Simulation summary

an O vacancy near the interface of amorphous La2O3 on amorphous SiO2, 2.9 Å into the amorphous La2O3 from interface 2, at a site bonded to 4 La by HISS (remark: one site in one model; shallow levels aren't counted; includes a wider rearrangement of the stack; the carrier is trapped on other atoms nearby; a lower structure may be missing) → stable charge state at the a-La$_2$O$_3$ VBM 2 e, charge state of lowest formation energy at the conduction band minimum of amorphous La$_2$O$_3$ 0.00 e